Simulation summary

(010) surface of YF₃, ligand transfer F* + AlCl(CH3)2 → CH3* + AlFCl(CH3), which hands CH3 to a top Y atom (originally bonded to 8 F), 1.66 nm² slab cell by r2SCAN+rVV10 => bond distance of the new C–Y bond in the final state 2.56 Å